compound; system; functional; remark; result
gaseous IrF3; name: iridium trifluoride; B2GP-PLYP-D3(BJ)//ωB97X-D3(BJ); "not checked against measurements; a ground state's spin is unsure"; "adiabatic ionization energy 10.74 eV; adiabatic electron affinity 2.95 eV; anion vertical detachment energy 3.43 eV"
gaseous BI2; name: boron diiodide; CCSD(T)//ωB97X-D3(BJ); -; adiabatic ionization energy 6.79 eV
gaseous BBr(SH); name: bromo(sulfanyl)boron; ωB97M-V//ωB97X-D3(BJ); not checked against measurements; adiabatic ionization energy 6.99 eV
gaseous Mn(MeCp)(CO)2; name: dicarbonyl(methylcyclopentadienyl)manganese; PBE0-D3(BJ)//ωB97X-D3(BJ); a ground state's spin is unsure; adiabatic ionization energy 6.62 eV
gaseous MnMe2; name: dimethylmanganese; r2SCAN-D4//ωB97X-D3(BJ); not checked against measurements; "adiabatic ionization energy 7.30 eV; vertical electron affinity 0.50 eV; adiabatic electron affinity 0.56 eV; anion vertical detachment energy 0.51 eV"
gaseous ZrBr; name: zirconium monobromide; ωB97M-V//ωB97X-D3(BJ); "not checked against measurements; a ground state's spin is unsure"; "adiabatic ionization energy 6.49 eV; vertical electron affinity 1.12 eV; adiabatic electron affinity 1.18 eV"
gaseous ClCO; name: chloroformyl radical; ωB97M-V//ωB97X-D3(BJ); -; adiabatic ionization energy 8.30 eV
gaseous Zn(tBu)2; name: bis(tert-butyl)zinc; ωB97M-V//ωB97X-D3(BJ); not checked against measurements; adiabatic ionization energy 7.34 eV